Calculated properties

| Formula | System | Functional | Remark | Result |
|---|---|---|---|---|
| amorphous In-Ga oxide (In:Ga = 2:1) | Ga atom (neighbours O at 1.84, 1.86, 1.88 and 2.19 Å; H at 2.05 Å; nearest metal Ga at 2.88 Å; 1.93 Å from the defect) at an O vacancy holding one H (charge 0; as H on metal; the missing O was bonded to 2 In and 2 Ga; nearest metals Ga at 1.9 Å, Ga at 2.1 Å, In at 2.2 Å, In at 2.6 Å and Ga at 3.4 Å) | LAK on r²SCAN geometries | a learned potential made the glass; it may ionize in a larger cell; this form is never the stable one in HSE06 | integrated s spin density within the atom's PAW sphere 0.016 electrons; np↑ − np↓ within the atomic PAW sphere 0.020 electrons; net spin of d character in the atom's projector augmented-wave sphere 0.010 electrons |
| single interstitial Ru atom in a-Si3N4 | charge state +2, EF at midgap, averaged over the lowest-energy site of each cell | PBEsol on r²SCAN geometries | not checked against measurements; a learned potential made the glass; the guest binds to a flaw of the glass in some cells | solution energy referenced to bulk Ru 3.73 eV; solution energy with a gas-phase Ru atom as reference -4.04 eV |
| pristine TiN(100) after an uptake of 2.8 O atoms nm⁻² | recoil ejection of TiO from the surface, TiO with 5 Ti-N bonds to the surface given 7.482 eV of translational energy straight out along the normal, its Ti starting 1.65 Å under the highest atom, single run in a 0.71 nm² cell at 0 K | r²SCAN molecular dynamics | - | displacement of the most displaced slab atom as the departing TiO clears the surface 0.24 Å |
| gas-phase reaction Ru(allyl)2(cod) → Ru(allyl)(cod) + allyl | cod: 1,5-cyclooctadiene | a collision-limit estimate on ωB97M(2)//PBE0-D3(BJ) | not checked against measurements; far from the other functionals | upper limit of log10 k∞ (k∞ in s⁻¹) at 200 °C -10.9; upper limit of log10 k∞ (k∞ in s⁻¹) at 300 °C -5.2; upper limit of log10 k∞ (k∞ in s⁻¹) at 400 °C -1.3 |
| gas-phase dissociative ionization e⁻ + IMe → C5H7N2⁺ (SMILES [CH2]n1[c-][n+](C)cc1) + H + 2 e⁻ | parent molecule: 1,3-dimethylimidazol-2-ylidene | r²SCAN-D4//ωB97X-D3(BJ) | - | thermochemical threshold at 0 K 10.81 eV |
| clean alpha-Al2O3 (0001) | ordered monolayer of the phosphonic acid C18H39O3P (R-PO(OH)2 → RPO3H* + H*, R = octadecyl, H* on a surface anion), 3.41 × 10¹⁴ molecules/cm², 2 per cell | rev-vdW-DF2 | not checked against measurements; protons moved, so the layer isn't quite the equation's product; includes a rearrangement of the surface | ΔE_rxn per molecule (vs uncoated surface + gas, negative if favourable) -4.96 eV; monolayer formation energy per unit area from the uncoated surface and the gas (negative if favourable) -16.9 eV/nm² |
| monoclinic gallia | Cr(Ga), Ga site with 6 O ligands, mean bond length 2.00 Å, net spin moment 2 μB when the charge is +1 and 3 μB when it is 0 | HSE | - | configuration coordinate displacement ΔQ for the +1/0 transition 1.32 amu^½ Å; largest shift in atomic position between the relaxed +1 and 0 charge states 0.09 Å |
| reaction Co(tmeda)Cl* → CoCl* + tmeda* on Si-terminated CoSi2(111) | tmeda: tetramethylethylenediamine | rev-vdW-DF2 | this method puts whole depositions too far uphill | reaction energy with each species adsorbed separately -0.23 eV |
| single Ru-for-Cu substitution 3.5 Å under the terminating Al plane of θ-CuAl2(001) | - | rev-vdW-DF2 | - | z(Ru) − z(top atoms of clean surface) -3.41 Å; distance of Ru from the ideal lattice position 0.06 Å; minimum Ru–Al interatomic distance 2.53 Å; minimum Ru–Cu interatomic distance 2.55 Å; Bader charge on Ru -3.51 e; maximum host-atom displacement 0.23 Å |
| lone Cu adatom on an Mg-doped Cu(100) surface (1/4 of top-layer sites substituted) | - | RPBE | the same calculation in r2SCAN+rVV10 missed its lab check on metal adatoms; the adatom is metastable, as it's lower once it enters or rearranges the surface; the added element's arrangement is assumed | energy change on adsorbing an isolated atom on the surface (negative if bound) -2.506 eV |
| otherwise H-saturated 4H-SiC(11-20) | reaction SiH2Cl2(g) → SiHCl2* + H* (dissociative adsorption; SiHCl2 goes to the C atom and H to the Si atom) at two bonded surface atoms (bare Si and bare C), 1.07 nm² simulation cell | r²SCAN+rVV10 | - | ZPE shift of the forward reaction barrier, from the adsorbed state 0.01 eV; ZPE correction to the apparent activation barrier, measured from the separated reactants 0.02 eV; zero-point vibrational contribution to ΔE_ads in the pre-reaction state 0.02 eV; ΔZPE of reaction (separated reactants → product) 0.09 eV |
| gaseous Nb(NtBu)F | name: (tert-butylimido)fluoroniobium | r²SCAN-D4//ωB97X-D3(BJ) | not checked against measurements | IP_vert 7.04 eV; adiabatic ionisation energy 6.78 eV; vertical electron affinity (VEA) 0.82 eV |
| first intermediate in the aqueous cleavage of the Si-O bond of SiH(OSiH3)2-OSiH3 (a cluster model of hydrogen silsesquioxane) by water | 3 further explicit waters, in pure water, associative path; at this point: adduct | B3LYP-D4/C-PCM | - | length of the Si–O bond to the leaving group 1.680 Å |
| low-density amorphous InGaZnO4 (mass density 5.24 g/cm³) containing an O_i defect | charge -1, with O bonded to Ga at 1.94 Å, Zn at 2.00 Å, In at 2.29 Å | r²SCAN | a learned potential made the glass; a lower form of another sort isn't counted | Bader charge q_Bader of that O -1.00 e |
| an isolated pair of neutral P and Rh atoms | lowest electronic state found, classical scattering by the repulsive part of the potential, Rh striking P at rest, by laboratory energy | scalar-relativistic r²SCAN | not checked against measurements | Sn(E = 432 eV) 552 eV Å²; Sn(E = 1297 eV) 1050 eV Å²; Sn(E = 4322 eV) 1810 eV Å²; Sn(E = 12967 eV) 2620 eV Å² |
| gas-phase electron-impact dissociative ionization e + MgCl(SH) → Mg(SH)⁺ + Cl + 2e | - | PBE0-D3(BJ)//ωB97X-D3(BJ) | not checked against measurements | thermochemical threshold at 0 K 12.00 eV |
| amorphous indium gallium zinc oxide with an atomic ratio of In:Ga:Zn = 3:1:2 | O atom (bonded to 2 In and 2 Zn; 2.58 Å from the defect) at an O vacancy holding one H (charge +1; as H on metal; the missing O was bonded to 3 In and 1 Ga; nearest metals In at 2.0 Å, In at 2.2 Å, In at 2.3 Å, Ga at 2.8 Å and Zn at 3.2 Å) | r²SCAN | such values missed their lab check; a learned potential made the glass | oxygen-17 quadrupolar coupling C_Q -1.66 MHz; electric-field-gradient (EFG) asymmetry η 0.54 |
| gaseous ZnCl(OH) | name: chloro(hydroxo)zinc | binary-encounter-Bethe (BEB) theory on Hartree-Fock orbitals with an ωB97M-V threshold | not checked against measurements | Maxwellian-averaged ionization rate coefficient at an electron temperature of 2 eV 1.3e-16 m³/s; Maxwellian-averaged ionization rate coefficient at an electron temperature of 3 eV 1.3e-15 m³/s; Maxwellian-averaged ionization rate coefficient at an electron temperature of 5 eV 9e-15 m³/s; Maxwellian-averaged ionization rate coefficient at an electron temperature of 10 eV 4.9e-14 m³/s |
| GaN(0001) with NH2 (θ = 3/4) and NH3 (θ = 1/4) coadsorbed on separate top-layer Ga atoms | surface N atom (bonded to 4 Ga; 2.6 Å below the surface's top heavy atom; one of 12 alike) | HSE06 ΔSCF on r²SCAN+rVV10 geometries | its lab check passed, but had no case like this; the slab has an unscreened polarization field | nitrogen 1s ionisation energy referred to the vacuum level and calibrated against one measured line 401.02 eV |
| hydroxylated monoclinic ZrO2(-111) with 4.5 bridging OH nm⁻² | reaction [C4H8O]H* + HfCl4 → [C4H8O]HfCl3* + HCl at a full inhibitor layer of butanal (bound by butanal + H* → C4H9O*; 3.0 per nm²), less one molecule per cell,, 1.33 nm² periodic slab model | optB88-vdW//r²SCAN+rVV10 | not checked against measurements; an unconfirmed saddle | energy of the transition state with respect to the separated reactants -0.49 eV; ETS − EIS, with the adsorbed state as initial state (IS) 2.21 eV |
| (2×1)-reconstructed Si(100) carrying one H on every dimer atom | etch step (*Ge)(*Si)(*SiH)SiH + F2(g) → (*Ge)(*Si)SiHF + *SiHF (F2 breaking the Si-Si dimer bond; Ge in place of one of the site's Si neighbours), in-plane supercell area: 1.18 nm2 | ωB97M-V//r²SCAN+rVV10 | not checked against measurements | reaction energy from the separated reactants to the product -7.99 eV; energy change of reaction from isolated reactants to product, best site found -8.08 eV |
| AlBrI adsorbed at the Al-terminated γ-TiAl(110) surface | - | optB88-vdW//rev-vdW-DF2 | the same calculation in rev-vdW-DF2 missed its lab check | formation energy relative to Al(s), HBr(g), HI(g) and H2(g) -3.79 eV |
| the aqueous cleavage of the Si-N bond of Si(OSiH3)2(OH)-NHSiH3 (a cluster model of silicon oxynitride) by HF with H3O⁺ | 3 further explicit waters, etchant at 1 mol/L, its parts already together, associative path | LC-ωPBE-D3(BJ)/SMD//B3LYP-D4 | this method missed its lab check; the change with temperature is unreliable; ωB97M-V's Si-N barriers are far below those from measured etch rates | per-bond log10 TST rate (rate in s⁻¹) for 1 M preassociated etchant at T = 80 °C 6.5 |
| zinc and hafnium co-doped GaN, rocksalt phase, at 16.7% and 16.7% of the cation sites, respectively | fully relaxed, single Ga32Zn8Hf8N48 SQS | LDA | the same calculation in r2SCAN+rVV10 missed its lab check | energy difference from the wurtzite phase, E − E_wurtzite 508.1 meV per formula unit |